Computed values

| Crystal | Functional | Remark | Result |
|---|---|---|---|
| Cmc21 K2S3(110) on Fm-3m GeTe(111) | r²SCAN+rVV10 with HSE06 band edges | - | valence band step from GeTe to K2S3 -1.00 eV; conduction band step from GeTe to K2S3 1.08 eV |
| AlGa3N4 (010) (Cm) [wurtzite (11-20)]/AgAlS2 (103) (I-42d) | r²SCAN+rVV10 with HSE06 band edges | - | valence band step from AgAlS2 to AlGa3N4 -0.363 eV; conduction band step from AgAlS2 to AlGa3N4 0.178 eV |
| LiI (111) (Fm-3m)/B (10-11) (R-3m) | r²SCAN+rVV10 with HSE06 band edges | - | valence band step from B to LiI -1.99 eV; conduction band step from B to LiI 0.920 eV |
| YF3 (010) (Pnma)/GeTe (100) (Fm-3m) | r²SCAN+rVV10 with HSE06 band edges | - | valence band step from GeTe to YF3 -6.72 eV; conduction band step from GeTe to YF3 3.32 eV |
| TaON (100) (P21/c)/MgS (100) (Fm-3m) | r²SCAN+rVV10 with HSE06 band edges | - | valence band step from MgS to TaON -0.173 eV; conduction band step from MgS to TaON -0.931 eV |
| YOF (0001) (R-3m)/Ba3V2O8 (0001) (R-3m) | r²SCAN+rVV10 with HSE06 band edges | - | valence band step from Ba3V2O8 to YOF -1.75 eV; conduction band step from Ba3V2O8 to YOF -0.428 eV |
| Ba2TiSi2O8 (100) (P4bm)/SiO2 (101) (I-42d) | r²SCAN+rVV10 with HSE06 band edges | - | valence band step from SiO2 to Ba2TiSi2O8 1.36 eV; conduction band step from SiO2 to Ba2TiSi2O8 -0.605 eV |
| P-31m Li2ZrF6(10-10) on P213 RuSi(100) | r²SCAN+rVV10 with HSE06 band edges | - | valence band step from RuSi to Li2ZrF6 -6.40 eV; conduction band step from RuSi to Li2ZrF6 1.89 eV |
| MgO (100) (Fm-3m)/MgBe2N2 (0001) (P-3m1), coincidence cell 2 | r²SCAN+rVV10 with HSE06 band edges | - | valence band step from MgBe2N2 to MgO -2.49 eV; conduction band step from MgBe2N2 to MgO -1.22 eV |
| Pn-3m Cu2O(111) on P63/mmc K3As(0001) | r²SCAN+rVV10 with HSE06 band edges | - | valence band step from K3As to Cu2O -0.0577 eV; conduction band step from K3As to Cu2O 1.17 eV |
| BiOF (001) (P4/nmm)/Ge (100) (Fd-3m) | r²SCAN+rVV10 with HSE06 band edges | - | valence band step from Ge to BiOF -3.55 eV; conduction band step from Ge to BiOF -0.0191 eV |
| AlInP2 (001) (P-4m2) [zincblende (100)]/BaGeO3 (001) (P212121) | r²SCAN+rVV10 with HSE06 band edges | - | valence band step from BaGeO3 to AlInP2 3.12 eV; conduction band step from BaGeO3 to AlInP2 -0.203 eV |
| Bi2Te3 (0001) (R-3m)/Si (100) (Fd-3m), coincidence cell 4 | r²SCAN+rVV10 with HSE06 band edges | - | valence band step from Si to Bi2Te3 -0.342 eV; conduction band step from Si to Bi2Te3 -1.20 eV |
| Ca4Sb2O (001) (I4/mmm)/RbCl (100) (Fm-3m) | r²SCAN+rVV10 with HSE06 band edges | - | valence band step from RbCl to Ca4Sb2O 4.88 eV; conduction band step from RbCl to Ca4Sb2O -0.0520 eV |
| BaNiO3 (10-10) (P63/mmc)/MoSe2 (0001) (P63/mmc) | r²SCAN+rVV10 with HSE06 band edges | - | valence band step from MoSe2 to BaNiO3 -0.550 eV; conduction band step from MoSe2 to BaNiO3 1.25 eV |
| GeSe (100) (Pnma)/ZrCl2 (0001) (R3m) | r²SCAN+rVV10 with HSE06 band edges | - | valence band step from ZrCl2 to GeSe -0.420 eV; conduction band step from ZrCl2 to GeSe -0.456 eV |
| BeTe (110) (F-43m)/SrZrO3 (110) (Pm-3m) | r²SCAN+rVV10 with HSE06 band edges | - | valence band step from SrZrO3 to BeTe 3.11 eV; conduction band step from SrZrO3 to BeTe 0.640 eV |
| Pmc21 ScAlN2(110) [wurtzite (10-10)] on Pnna GeAsSe(001), fit 2 | r²SCAN+rVV10 with HSE06 band edges | - | valence band step from GeAsSe to ScAlN2 0.286 eV; conduction band step from GeAsSe to ScAlN2 2.22 eV |
| I-42m Cu2HgSiTe4(001) on Fm-3m SnTe(100) | r²SCAN+rVV10 with HSE06 band edges | - | valence band step from SnTe to Cu2HgSiTe4 -0.528 eV; conduction band step from SnTe to Cu2HgSiTe4 -0.0893 eV |
| I-42m Cu2ZnGeS4(110) on Fm-3m KBr(110), fit 2 | r²SCAN+rVV10 with HSE06 band edges | - | valence band step from KBr to Cu2ZnGeS4 1.65 eV; conduction band step from KBr to Cu2ZnGeS4 -2.21 eV |
| LiAlGe (110) (F-43m)/NdAlO3 (11-20) (R-3c) | r²SCAN+rVV10 with HSE06 band edges | 4f levels left out | valence band step from NdAlO3 to LiAlGe 4.49 eV; conduction band step from NdAlO3 to LiAlGe -0.860 eV |
| TlAlF4 (001) (P4/mmm)/BiVO4 (010) (C2/c) | r²SCAN+rVV10 with HSE06 band edges | - | valence band step from BiVO4 to TlAlF4 0.823 eV; conduction band step from BiVO4 to TlAlF4 2.95 eV |
| F-43m YPtSb(110) on F-43m BeTe(110) | r²SCAN+rVV10 with HSE06 band edges | - | valence band step from BeTe to YPtSb 1.26 eV; conduction band step from BeTe to YPtSb -0.476 eV |
| MgS (100) (Fm-3m)/InP (100) (F-43m) | r²SCAN+rVV10 with HSE06 band edges | - | valence band step from InP to MgS -1.54 eV; conduction band step from InP to MgS 0.911 eV |
| PbS (100) (Fm-3m)/BaZrO3 (100) (Pm-3m) | r²SCAN+rVV10 with HSE06 band edges | - | valence band step from BaZrO3 to PbS 2.34 eV; conduction band step from BaZrO3 to PbS -1.90 eV |
| BeSiN2 (100) (Pna21)/TiO2 (100) (P42/mnm) | r²SCAN+rVV10 with HSE06 band edges | - | valence band step from TiO2 to BeSiN2 0.363 eV; conduction band step from TiO2 to BeSiN2 3.49 eV |
| MgSe (100) (Fm-3m)/BaO (100) (Fm-3m) | r²SCAN+rVV10 with HSE06 band edges | - | valence band step from BaO to MgSe 2.52 eV; conduction band step from BaO to MgSe 1.83 eV |
| KInTe2 (110) (I4/mcm)/ZrO2 (11-1) (P21/c) | r²SCAN+rVV10 with HSE06 band edges | - | valence band step from ZrO2 to KInTe2 2.72 eV; conduction band step from ZrO2 to KInTe2 -0.877 eV |
| AgCl (100) (Fm-3m)/SrTiO3 (100) (Pm-3m) | r²SCAN+rVV10 with HSE06 band edges | - | valence band step from SrTiO3 to AgCl 1.20 eV; conduction band step from SrTiO3 to AgCl 0.227 eV |
| KDyS2 (0001) (R-3m)/CaZn2As2 (0001) (P-3m1) | r²SCAN+rVV10 with HSE06 band edges | 4f levels left out | valence band step from CaZn2As2 to KDyS2 0.195 eV; conduction band step from CaZn2As2 to KDyS2 2.14 eV |
| ZrSiO4 (100) (I41/amd)/Te (10-10) (P3121) | r²SCAN+rVV10 with HSE06 band edges | - | valence band step from Te to ZrSiO4 -3.50 eV; conduction band step from Te to ZrSiO4 2.58 eV |
| WS2 (0001) (P63/mmc)/AlInN2 (010) (Pmc21) [wurtzite (10-10)] | r²SCAN+rVV10 with HSE06 band edges | - | valence band step from AlInN2 to WS2 0.232 eV; conduction band step from AlInN2 to WS2 -0.779 eV |